Computed values

## OH-terminated α-cristobalite SiO$_2$(101) with 4.9 OH nm⁻² as single silanols, reaction O-Zr(C5H5)(NMe2)2* + H2O2 → O-Zr(C5H5)(NMe2)(OOH)* + HNMe2 (co-reactant's ligand exchange; following O-H* + ZrCp(NMe2)3 → O-Zr(C5H5)(NMe2)2* + HNMe2; the grafted Zr is bonded to one O of the surface), lateral cell size 1.63 nm²
r2SCAN+rVV10 results
remark: not checked against measurements
adsorption energy prior to reaction (negative values indicate binding): -0.54 eV
net energy change from isolated reactants to isolated products: -0.71 eV
final-state energy with the by-product desorbed, referenced to the isolated reactants (best site found): -1.00 eV
E(adsorbed products before desorption) − E(separated reactants): -1.42 eV
volatile by-product desorption energy: 0.71 eV